zinc-blende InSb (F-43m), Cr on In's site by HSE06 hybrid DFT → distance from the Cr atom to its nearest neighbour, Sb (charge 0) 2.70 Å, displacement of the Cr atom from the lattice site (charge 0) 0.01 Å, distance from the Cr atom to its nearest neighbour, Sb (charge -1) 2.71 Å, displacement of the Cr atom from the lattice site (charge -1) 0.04 Å
zinc-blende GaSb (F-43m), Cr on Ga's site by DD-RSH-CAM → distance from the Cr atom to its nearest neighbour, Sb (charge 0) 2.66 Å, displacement of the Cr atom from the lattice site (charge 0) 0.00 Å, distance from the Cr atom to its nearest neighbour, Sb (charge -1) 2.66 Å, displacement of the Cr atom from the lattice site (charge -1) 0.03 Å, distance from the Cr atom to its nearest neighbour, Sb (charge -2) 2.63 Å, displacement of the Cr atom from the lattice site (charge -2) 0.12 Å